Simulation summary

formula; space group; method; result
BeHgF₄; I4₁/amd; r²SCAN; "modulus of rigidity (G) 17 GPa; elastic modulus 46 GPa"
RbKHf4Sb4ON; P4/mmm; r²SCAN; formation enthalpy -1.2 eV atom⁻¹
Re₂Ta₂Cu₂O₁₁Te₂; I4/mmm; r²SCAN; "crystal density 6.86 g/cm³; cohesive energy per atom 5.65 eV atom⁻¹; total DOS at the Fermi energy 0.247 per eV per atom"
Pt₂SrBaO₆; P31m; r²SCAN; magnetic moment per atom 0.0 μ_B/atom